DFT results

| formula | space group | method | remark | enthalpy of formation [eV per atom] |
|---|---|---|---|---|
| Nb$_{5}$Fe$_{4}$Au | P4/mmm, No. 123 | DFT (PBEsol) | - | -0.07 |
| PdAgSb$_{4}$ | P4/mmm, No. 123 | HSE06 hybrid DFT | doubtful: it includes the strain energy of another functional's geometry | -0.09 |